Calculated properties

Crystal, Space group, Functional, Absorption cross section per unit volume of a small sphere in water from 400 to 700 nm [μm²/μm³], Absorption cross section per unit volume of a small sphere in water from 700 to 1350 nm [μm²/μm³]
orthorhombic Cu4Ag, "Pmmn, No. 59", r²SCAN, 29, 1.2
ZrAl2B6, P6/mmm, r²SCAN, 15, 6.3
cubic MnRhSb, "F-43m, No. 216", r²SCAN, 15, 13
tetragonal Mg2Rh5SnP2, "P4/mbm, No. 127", r²SCAN, 17, 5.7
hexagonal ScPdGe, "P-62m, No. 189", r²SCAN, 15, 7.3
orthorhombic Sr3Ga3Al2, "Cmcm, No. 63", r²SCAN, 12, 4.7
tetragonal CaMg2Rh2, "P4/mbm, No. 127", r²SCAN, 21, 6.5
Ta3PdAg, I4mm, r²SCAN, 12, 4.6
hexagonal Sr2Zn6Sn3, "P-62m, No. 189", r²SCAN, 9.2, 3.6
Ti2Ni9Ga, P4/mmm, r²SCAN, 9.7, 2.0
orthorhombic Sr3Au3Ge2, "Cmcm, No. 63", r²SCAN, 27, 5.9
monoclinic Ca2Au, "C2/m, No. 12", r²SCAN, 61, 5.2
tetragonal SrRhPdSn2, "I-4m2, No. 119", r²SCAN, 25, 9.2
orthorhombic CaLaRh2Ga4, "Amm2, No. 38", r²SCAN, 19, 5.7
monoclinic SrPd2Bi2, "C2/m, No. 12", r2SCAN+rVV10, 22, 7.0
orthorhombic LaPtIn2, "Cmcm, No. 63", r²SCAN, 20, 6.9